DFT results

orthorhombic PdK2Te2 in Immm was studied in r²SCAN, where its heat of formation equals -1.0 eV/atom.

VCrPt2 in P4/mmm was studied in GGA-PBEsol, where its heat of formation equals -0.4 eV/atom.

rhombohedral ThTb2C2F2 in R-3m was studied in r²SCAN, where its heat of formation equals -2.0 eV/atom.

Within r²SCAN+rVV10, KNi2BiTe in I4mm is found to have a heat of formation of -0.2 eV/atom.